First-principles data

Na2Cu2SeTe (space group P-6m2) was studied in PET-MAD-S 1.6 (machine-learned potential), where its bulk modulus B equals 41 GPa.

Within DFT (PBEsol), CsNa$_2$Bi (space group R$\bar{3}$m, no. 166) is found to have a bulk modulus B of 9 GPa.

Ca$_4$PAsBr$_2$ (space group P2/m, no. 10) was studied in PET-OMAD-S (machine-learned potential), where its bulk modulus B equals 34 GPa.

Within MACE-MPA-0 (machine-learned potential), In$_2$Ga$_3$As$_3$Sb$_2$ (space group R3m, no. 160) is found to have a bulk modulus B of 47 GPa.

Within DFT (PBEsol), CsRbLiSb (space group P21/m) is found to have a bulk modulus B of 13 GPa.

Within SevenNet-0 (machine-learned potential), TiNbAl6 (space group P4/mmm) is found to have a bulk modulus B of 112 GPa.

Within MACE-MPA-0 (machine-learned potential), ordered Sr$_{0.25}$Ca$_{0.75}$Ge (space group Cm, no. 8) is found to have a bulk modulus B of 43 GPa.

BaSrPdO$_2$Se (space group I4/mmm, no. 139) was studied in HSE06 hybrid DFT, where its bulk modulus B equals 73 GPa.

Within rigid-ion Morse (force field), Zn2ZrO4 (space group Imma) is found to have a bulk modulus B of 161 GPa.

Co$_2$ZrGe$_2$ (space group I4/mmm, no. 139) was studied in PET-OMat-S (machine-learned potential), where its bulk modulus B equals 157 GPa.

Within HSE06+D3(BJ), LuGaTe$_3$ (space group Cmc2$_1$, no. 36) is found to have a bulk modulus B of 32 GPa.

LaZr$_3$ (space group P$\bar{6}$m2, no. 187) was studied in PET-OMat-S (machine-learned potential), where its bulk modulus B equals 62 GPa.

Ca$_2$NiPt$_3$ (space group R$\bar{3}$m, no. 166) was studied in HSE06 hybrid DFT, where its bulk modulus B equals 130 GPa.

Cs2SrZnBi2 (space group P-4m2) was studied in DFT (PBEsol), where its bulk modulus B equals 17 GPa.

Au$_2$HgSiS$_3$Te (space group Cm, no. 8) was studied in MACE-MPA-0 (machine-learned potential), where its bulk modulus B equals 14 GPa.

CdZn$_4$Se$_4$Te (space group Imm2, no. 44) was studied in Stillinger-Weber (force field), where its bulk modulus B equals 65 GPa.